Simulation summary

| formula | space group | case | method | remark | result |
|---|---|---|---|---|---|
| gas-phase dissociative ionization e⁻ + HfPhCl3 → HfCl3⁺ + Ph + 2 e⁻ | - | - | ωB97M-V//ωB97X-D3(BJ) | not checked against measurements | 0 K thermochemical limit for the reaction 11.64 eV |
| reconstructed fluorinated monoclinic HfO2(-111) surface bearing F, after replacement of 3.1 O atoms per nm² with 2 F each | - | reaction O(surface) + 2 HF(g) → 2 F(surface) + H2O(g), 1.31 nm² surface cell | rev-vdW-DF2//r²SCAN+rVV10 | not checked against measurements; a rebuilt layer, which a real surface needn't reach | average reaction energy from zero to this coverage -1.17 eV; ΔEr averaged over the coverage interval starting at 2.3 nm⁻² and ending at this coverage -1.00 eV |
| the reaction SiCl2* → SiCl* + Cl* on Ru(0001) | - | - | optB88-vdW//rev-vdW-DF2 | the same calculation in rev-vdW-DF2 missed its lab check | activation energy (Ea) relative to the adsorbed reactant state 0.10 eV; apparent activation energy relative to the gas-phase reactant -3.16 eV |
| adsorbed CF4 on Co(0001) | - | - | r²SCAN+rVV10//rev-vdW-DF2 | the same calculation in rev-vdW-DF2 missed its lab check | binding energy to the surface (negative if bound) -0.21 eV; formation energy relative to HF(g), CH4(g) and H2(g) 2.31 eV |
| H_i in a-InGaZnO4 | - | averaged over samples | DD-PBE0 | a learned potential made the glass; not checked against measurements | level depth EC − ε(+1/-1) with each charge at its own most stable site (charge -1 limited to the hydride form) -0.45 eV |
| Ge(100)-(2×1)-H phase with all dimers doubly occupied as H–Ge–Ge–H | - | band of the rock of CH3 bonded to Si (mixed with the antisymmetric Si-C stretch of CH3 bonded to Si; the 3rd highest in wavenumber of 3 such; 3 modes per cell) at the reacting site after the step Ge-H* + SiMe3(NMe2) → Ge-SiMe3* + HNMe2, cell area 1.3 nm² | DFT-PBEsol | not checked against measurements; the product may have lower forms; rough, from few k-points | in-plane IR intensity per cell (x + y) 28 km/mol |
| pristine rhodium (111) substrate | - | Si atom (bonded to 3 C and Cl) of intact adsorbed SiMe3Cl, θ = 1.01 nm⁻² | RPBE ΔSCF on r²SCAN+rVV10 geometries | not checked against measurements; at best metastable, as a reacted form is lower | BE(Si 2p3/2) + Φ(adsorbate-free surface) − BE(Si 2p3/2, Si bonded to 3 C and Cl in SiMe3Cl gas) -0.72 eV |
| alpha-quartz silica | No. 154 | Al_Si-H_i associate, charge +1, spin 1/2, about C1 symmetry, nucleus: O with 2 Si at 1.60 to 1.63 Å, 2.54 Å from the atom with the most spin | r²SCAN on HSE06 geometries | HSE06, which gave the structure, may spread the hole too far; in a test radical the isotropic part was over 25% off the all-electron value | isotropic hyperfine interaction with the oxygen-17 nucleus -14.9 MHz; electron–nuclear dipolar coupling constant T for ¹⁷O (A∥ = A_iso + 2T) -16.4 MHz |